- BiZr2O2 (bismuth zirconium oxide) (I4/mmm): r²SCAN net moment 0.00 μB per atom
- MoTeS (P-3m1): optB86b-vdW net moment 0.00 μB per atom
- CsZnBr3 (C2/m): r2SCAN+rVV10 net moment 0.00 μB per atom
- intermetallic Zr2ZnIn3 (I-4m2): r2SCAN+rVV10 net moment 0.00 μB per atom
- Mg3Si4O10(O2) (Cc): r2SCAN+rVV10 net moment 0.00 μB per atom
- ordered Ba0.5Ca0.5Br2 (P2/c): r2SCAN+rVV10 net moment 0.00 μB per atom
- Zr3Zn2O (zirconium zinc oxide) (P4132): r²SCAN (remark: the magnetic order is undecided) net moment 0.10 μB per atom
- NiBSe3 (C2/m): r2SCAN+rVV10 net moment 0.00 μB per atom
- Ti2Sn3O10 (titanium tin oxide) (Cmm2): r²SCAN net moment 0.00 μB per atom
- LaGaTe2 (lanthanum gallium telluride) (P21/m): HSE net moment 0.00 μB per atom
- intermetallic BaPtIn2 (Cmcm): r²SCAN net moment 0.00 μB per atom
- Ni9O10 (nickel oxide) (P-1): r2SCAN+U net moment 0.00 μB per atom
- ZrMo2O8 (zirconium molybdenum oxide) (C2/c): HSE net moment 0.00 μB per atom
- TlIn3S5 (C2/m): r2SCAN+rVV10 net moment 0.00 μB per atom
- Al2Ge2O7 (C2/c): r2SCANh net moment 0.00 μB per atom
- SrGa2Se4 (strontium gallium selenide) (Cccm): r2SCAN+rVV10 net moment 0.00 μB per atom
- Pt5B2 (platinum boride) (C2/c): r²SCAN net moment 0.00 μB per atom
- GeAsN3 (P21): r²SCAN net moment 0.00 μB per atom
- RbOs2O6 (Fd-3m): r²SCAN net moment 0.00 μB per atom
- anticotunnite Cs2Se: HSE06+D3 net moment 0.00 μB per atom
- Hf3SiC2 (P63/mmc): r²SCAN net moment 0.00 μB per atom
- sulvanite-type Cu3VTe4 (P-43m): r2SCAN+rVV10 net moment 0.00 μB per atom
- Ba3GeO4 (Pmn21): r²SCAN net moment 0.00 μB per atom
- CsSbS2 (P21/c): r²SCAN net moment 0.00 μB per atom